Calculated properties

monoclinic Be3Zn3P4 in No. 6, (102) surface | r2SCAN | surface energy γ: 0.59 J m-2
trigonal MnPd2 in No. 164, (01-11) surface | r2SCAN | surface energy γ: 1.38 J m-2
CaMoO3 in Pnma, (110) surface | r2SCAN | surface energy γ: 1.42 J m-2
monoclinic NaCrP2S6 in No. 14, (10-1) surface | r2SCAN | surface energy γ: 0.08 J m-2